Compound	System	Method	Remark	Gibbs free energy barrier at 25 °C (largest rise from the reactants or any preceding minimum) [kJ mol⁻¹]	log10 of the per-bond transition state theory rate in s⁻¹ at 25 °C with 1 M preformed etchant complex
aqueous reaction in which H2SO5 oxidizes SiF3-H at its Si–H bond	nonconcerted oxidation, 3 additional explicit H₂O, 1 M preformed etchant complex	ωB97M-V/C-PCM//B3LYP-D4	this method missed its lab check	117.2	-7.7